a Br6 Rb2 Sb1(111) slab (No. 225) (18.4 Å film) was studied in GGA-PBEsol, where its near-Fermi-level density of states (DOS, window half-width ≈ 0.2 eV) equals 0.323 states/eV per atom.
HfNiGeSi (Pmn21) was studied in LDA, where its near-Fermi-level density of states (DOS, window half-width ≈ 0.2 eV) equals 0.329 states/eV per atom.